When an O atom (bonded to 1 In, 1 Ga and 2 Zn; to 2 In and 2 Zn without the defect; 3.44 Å from the defect) at interstitial H (charge +1; as a hydroxyl; nearest metals Zn at 2.3 Å, In at 2.6 Å, Ga at 2.6 Å, Zn at 2.7 Å and In at 3.0 Å) in a-InGaZnO4 (cooling rate 270 K/ps) is calculated with LAK on r²SCAN geometries (remark: such values missed their lab check; a learned potential made the glass), the ¹⁷O quadrupole coupling constant (C_Q) is -1.67 MHz.